DFT results

r²SCAN run on LiFe2Ir4Ga [P4/mmm], (100) surface finished: surface energy = 2.30 J/m2
r²SCAN run on TaNi2Ru(112) surface [No. 131] finished: surface energy = 2.62 J/m2
r²SCAN+rVV10 run on Cs2CdSe2(130) surface [No. 72] finished: surface energy = 0.27 J/m2
r²SCAN run on Ta5GeB2(112) surface [No. 140] finished: surface energy = 3.17 J/m2
r²SCAN run on ScVRu2(100) surface [No. 123] finished: surface energy = 2.48 J/m2
r²SCAN run on Er3ZnN(010) surface [No. 62] finished: surface energy = 1.37 J/m2
r²SCAN run on Zn2AlSiPSe4(010) surface [No. 20] finished: surface energy = 0.49 J/m2
r²SCAN run on Zr2PbN(10-11) surface [No. 194] finished: surface energy = 1.27 J/m2
r²SCAN run on MgZnSi2O6 [R3], (11-26) surface (remark: may be polar) finished: surface energy = 1.16 J/m2
r²SCAN run on Mg3Ni3Al2(001) surface [No. 123], no spin finished: surface energy = 0.82 J/m2
r²SCAN run on WB3 [P-6m2], (11-20) surface finished: surface energy = 3.46 J/m2
r²SCAN run on Na23AuSi12O36 [P1], (2-10) surface (remark: may be polar) finished: surface energy = 0.58 J/m2